DFT results

1. α-cristobalite SiO2(101) with 4.9 single silanols per nm², band of the Si-O stretch of OH bonded to Si (the higher in wavenumber of 2 such; one mode per cell) at the reacting site before the step Hf-O-H* + SiMe3(NMe2) → Hf-O-SiMe3* + HNMe2 (earlier: HfCl4 binds at O-H and loses Cl as HCl, then H2O replaces the grafted group's Cl with OH, releasing HCl (three times)), 1.6 nm² cell: r2SCAN+rVV10 mean length of the stretching bonds 1.616 Å, Cartesian force constant between the bond's two atoms (along the bond) 28.1 eV/Å²